## the gas-phase dissociative ionization e⁻ + SiBr(NMe2)2 → SiBr(NMe2)⁺ + NMe2 + 2 e⁻
B2GP-PLYP-D3(BJ)//ωB97X-D3(BJ) results
remark: not checked against measurements
thermochemical threshold energy at 0 K: 10.34 eV

## elementary step Rh(C$_2$H$_4$)F$_5$* + * → RhF$_5$* + C$_2$H$_4$* on Rh(111)
optB88-vdW//rev-vdW-DF2 results
remark: this method puts whole depositions too far uphill
reaction energy (each species adsorbed separately): -0.36 eV

## polar orthorhombic (Pca21) HfO2 with Y on 12.5% of the cation sites and Nb on 12.5% of the cation sites, stress-free, one quasi-random Hf24Y4Nb4O64 cell, uniform polarization reversal with oxygen crossing the cation planes, through Pbcm
r²SCAN results
remark: the same calculation in r2SCAN+rVV10 missed its lab check; real films switch at far lower fields
intrinsic coercive field from the path's steepest slope (forward): 16.9 MV/cm
intrinsic coercive field from the path's steepest slope (backward): 17.2 MV/cm

## amorphous Al2O3 with 7.2 OH per nm², reaction OH* + nPrCOOH → C4H7O2* + H2O (nPrCOOH = butanoic acid), 1.11 nm² cell
rev-vdW-DF2//r2SCAN+rVV10 results
remark: r2SCAN+rVV10 missed its lab check on barriers; one patch of a glass that a learned potential made; the slab has a lower form
activation barrier (from the adsorbed state): 0.52 eV
transition-state energy (relative to the separated reactants): -0.88 eV

## beta-Si3N4 (P63/m), P on Si's site, charge 0, spin 1/2, about C1 symmetry, nucleus: Si with 4 N at 1.73 to 1.79 Å, 2.59 Å from the atom with the most spin
r2SCAN on HSE06 geometries results
remark: this charge is never the stable one; the isotropic part lacks core polarization
isotropic ²⁹Si hyperfine coupling a: -2.55 MHz
axial ²⁹Si hyperfine coupling b (A∥ = a + 2b): -8.69 MHz

## K–Cd pair (neutral atoms, isolated), lowest state found, E(AB) − E(A) − E(B)
scalar-relativistic LDA results
remark: not checked against measurements
interaction energy (2 Å apart): 4.197 eV
interaction energy (2.2 Å apart): 2.325 eV
interaction energy (2.4 Å apart): 1.207 eV
interaction energy (2.6 Å apart): 0.545 eV
interaction energy (2.8 Å apart): 0.157 eV
interaction energy (3 Å apart): -0.060 eV

## Si–N bond rupture upon H$_2$SO$_4$ attack on the silicon nitride model compound Si(NH$_2$)$_2$F-NHSiH$_3$ in aqueous media, with 3 extra water molecules treated explicitly, 1 mol L⁻¹ preassembled etchant, via an associative pathway
LC-ωPBE-D3(BJ)/SMD//B3LYP-D4 results
remark: this method missed its lab check
Gibbs energy of the fourth intermediate relative to the separated reactants (adduct, 25 °C): -76.1 kJ/mol
Gibbs energy of the fifth intermediate relative to the separated reactants (adduct, 25 °C): -90.4 kJ/mol
Gibbs energy of the sixth transition state relative to the separated reactants (3 H transfers, 25 °C): -67.8 kJ/mol
Gibbs energy of the sixth intermediate relative to the separated reactants (adduct, 25 °C): -126.6 kJ/mol
Gibbs energy of the seventh transition state relative to the separated reactants (Si-N breaks, 25 °C): -84.1 kJ/mol
Gibbs energy of the product complex relative to the separated reactants (25 °C): -103.9 kJ/mol

## gaseous nitrogen trifluoride (NF3), F atom (bonded to N; one of 3 alike), isolated molecule
r2SCAN ΔSCF on r2SCAN+rVV10 geometries results
core-level F 1s binding energy (from the vacuum level, calibrated to one measured line): 694.79 eV
core-level F 1s binding-energy shift (relative to F bonded to H in gaseous HF): 0.48 eV
initial-state part of the F 1s shift (relative to F bonded to H in gaseous HF): 2.30 eV
final-state (screening) part of the F 1s shift (relative to F bonded to H in gaseous HF): -1.82 eV

## hexagonal Zr$_5$Sn$_3$Si (zirconium tin silicide) (P6$_3$/mcm, no. 193), relaxed using the r2SCAN functional
LAK + Boltzmann transport with a constant mean free path results
remark: not checked against measurements
transverse orbital magnetoresistance Δρ/ρ (averaged over three axes, with field times mean free path at 100 T nm): 4.0 %
transverse orbital magnetoresistance Δρ/ρ (averaged over three axes, with field times mean free path at 1000 T nm): 79 %
longitudinal orbital magnetoresistance Δρ/ρ (averaged over three axes, with field times mean free path at 100 T nm): 1.9 %
longitudinal orbital magnetoresistance Δρ/ρ (averaged over three axes, with field times mean free path at 1000 T nm): 24 %

## amorphous InGaZnO4, H atom (neighbours Ga at 1.77 Å (which has 3 O), In at 1.84 Å (5 O), In at 2.44 Å (5 O); nearest O at 2.32 and 2.41 Å) at an O vacancy holding one H (charge 0; as H on metal; the missing O was bonded to 3 In and 1 Ga; nearest metals Ga at 1.7 Å, In at 2.0 Å, In at 2.3 Å, In at 2.5 Å and Ga at 3.4 Å)
LAK on r2SCAN geometries results
remark: a learned potential made the glass; this form is never the stable one in HSE06
net s spin on the atom (in its PAW sphere): 0.002 electrons

## (Sn_Ga + H) near the a-SiO$_2$/a-InGaZnO$_4$ interface (model 2), z = 6.3 Å into amorphous InGaZnO$_4$, with z = 0 at interface 1
r²SCAN results
remark: one site in one model; binding against interstitial H probably comes from the glass's unlike sites, not an attraction; not checked against measurements
binding energy (positive if bound) relative to interstitial H 5.0 Å into the amorphous InGaZnO4 (Fermi level at mid-gap of amorphous InGaZnO4): 0.52 eV

## amorphous phase of In-Ga-Zn-O with 2:1:2 cation stoichiometry, O atom (bonded to 2 Ga and 1 Zn; 3.02 Å from the defect) at an O vacancy holding one H (charge +1; as H on metal; the missing O was bonded to 1 In, 1 Ga and 2 Zn; nearest metals Zn at 2.0 Å, Zn at 2.0 Å, Ga at 2.2 Å, In at 2.9 Å and Zn at 3.1 Å)
HSE06 on r2SCAN geometries results
remark: such values missed their lab check; a learned potential made the glass; includes a lasting rearrangement of the glass
quadrupole coupling C_Q of ¹⁷O: 5.99 MHz

## the gas-phase dissociation HfCp(OH) → Hf(OH) + Cp
PBE0-D3(BJ)//ωB97X-D3(BJ) results
remark: not checked against measurements
bond dissociation energy at 0 K: 4.32 eV

## SiH3N(CH3)2 adsorbed on Si-terminated ZrSi2(021) (axes c < a < b)
detailed balance with unit sticking on rev-vdW-DF2 results
remark: this method missed its lab check on binding energies
log10 of the desorption rate constant in s⁻¹ (200 °C): 6.8
log10 of the desorption rate constant in s⁻¹ (300 °C): 8.9
log10 of the desorption rate constant in s⁻¹ (400 °C): 10.3

## SiO$_2$/Si$_3$N$_4$ interface model 2, N atom (bonded to 2 Si at 1.62 to 1.63 Å with an angle of 127°; 0.0 Å from the defect's centre; 5.1 Å into the amorphous Si3N4 from the interface) at an N dangling bond (backed by two Si) (charge -1; 5.1 Å into the amorphous Si3N4 from the interface) in a stack
HSE06 results
remark: one small model of the interface
intrinsic-atomic-orbital (IAO) charge of N (ground state): -1.19 e

## bare tungsten(110), reaction AcOH → OAc* + H* (by O-H scission; AcOH = acetic acid), surface cell area 1.13 nm²
r2SCAN+rVV10 results
O-H distance at the transition state (a bond that the reaction breaks): 1.28 Å
lower bound on the transition state's imaginary frequency: 1167 cm-1
zero-point correction to the transition-state energy (relative to the separated reactants): -0.18 eV